r²SCAN gives a (201) slab of orthorhombic YNb2O5N (Pnma) a specific surface energy of 1.00 J/m^2.

r²SCAN gives a (100) slab of tetragonal BaCu2O2 (I4_1/amd) a specific surface energy of 0.65 J/m^2.

r²SCAN gives the (10-17) surface of Mg3MoO6 (R3) a specific surface energy of 1.12 J/m^2.

r²SCAN+rVV10 predicts that a (001) slab of orthorhombic YScAl (Cmcm) has a specific surface energy of 1.39 J/m^2.

r²SCAN+rVV10 predicts that a (10-10) slab of hexagonal WRu3 (P-6m2) has a specific surface energy of 3.28 J/m^2.

r²SCAN predicts that a (010) slab of orthorhombic Ga2AlN3 (Cmc2_1) has a specific surface energy of 2.04 J/m^2.

r²SCAN+rVV10 predicts that a (112) slab of tetragonal LaIr2Ge2 (P4/nmm) has a specific surface energy of 1.60 J/m^2.

r²SCAN gives a (102) slab of tetragonal ZnGaAlTe4 (I-4) a specific surface energy of 0.42 J/m^2.

r²SCAN gives a (10-12) slab of trigonal BaSnTeO6 (P312) (remark: may be polar) a specific surface energy of 0.93 J/m^2.

r²SCAN predicts that the (0001) surface of Ba2ZnTeO6 (R-3m) (remark: may be polar) has a specific surface energy of 1.17 J/m^2.

r²SCAN gives a (213) slab of tetragonal LaPd2B2C (I4/mmm) a specific surface energy of 1.43 J/m^2.

r²SCAN+rVV10 predicts that a (100) slab of monoclinic Ag2HgSiTe2S2 (C2) has a specific surface energy of 0.35 J/m^2.

r²SCAN gives a (100) slab of cubic YZr3O (Pm-3m) a specific surface energy of 1.25 J/m^2.

r²SCAN gives a (10-12) slab of hexagonal BaCuP (P6_3/mmc) a specific surface energy of 0.64 J/m^2.

r²SCAN+rVV10 gives a (100) slab of monoclinic Sc5Ru (C2/m) a specific surface energy of 1.23 J/m^2.

r²SCAN+rVV10 predicts that the (0001) surface of PtSe2 (R-3m) has a specific surface energy of 0.17 J/m^2.

r²SCAN gives the (100) surface of Nb4Fe2N (Fd-3m) a specific surface energy of 3.00 J/m^2.

r²SCAN+rVV10 predicts that a (30-31) slab of hexagonal Mg3In (P6_3/mmc) (remark: perhaps lowered by a distortion) has a specific surface energy of 0.75 J/m^2.

r²SCAN gives a (141) slab of orthorhombic CuHg2Te3 (Imm2) a specific surface energy of 0.25 J/m^2.

r²SCAN+rVV10 predicts that a (100) slab of defect chalcopyrite ZnIn2Te4 has a specific surface energy of 0.51 J/m^2.

RPBE gives the (221) surface of PdCu2Se (Cmcm) (remark: perhaps lowered by a distortion) a specific surface energy of 0.17 J/m^2.

r²SCAN+rVV10 gives a (110) slab of triclinic Hg7AuIn32Se24 (P1) (remark: perhaps lowered by a distortion) a specific surface energy of 0.48 J/m^2.

r²SCAN+rVV10 gives the (211) surface of K2CuCl5 (I4mm) (remark: may be polar) a specific surface energy of 0.32 J/m^2.

r²SCAN gives a (011) slab of orthorhombic Y3Mg2Pd3 (Cmcm) a specific surface energy of 1.08 J/m^2.